Computed values

Formula & Space group & Case & Functional & Remark & Result \\
\hline
Ba$_{2}$MgH$_{6}$ & P$\bar{3}$m1 & - & PET-OMAD-S (machine-learned potential) & - & volume per atom 13.6 Å³ per atom \\
La$_{5}$YAu$_{4}$Ag$_{2}$ & I4mm & - & HSEsol & - & computed electronic band gap 0.00 eV \\
ordered CsNa$_{1.5}$Li$_{0.5}$As & Pm & - & PET-OMat-S (machine-learned potential) & - & volume per atom 33.3 Å³ per atom \\
MgAlSiN$_{3}$ & P2$_{1}$ & - & GW (G₀W₀@HSE06) & - & computed direct band gap 6.764 eV \\
ordered Hf$_{0.5}$Ti$_{0.5}$B$_{2}$ & P6/mmm & - & HSE06 & - & volume per atom 9.1 Å³ per atom \\
SrMg$_{2}$Zr$_{2}$O$_{7}$ & Imm2 & with the lattice vectors of SrMg$_{2}$Ti$_{2}$O$_{7}$ & PBEsol & - & static k value 41.0 \\
TiIrRhCu & Pmmm & - & r²SCAN & - & volume per atom 13.6 Å³ per atom \\
NiGe & Pmmn & - & r²SCAN & without LO-TO splitting & highest optical phonon frequency at Γ 247 cm^-1 \\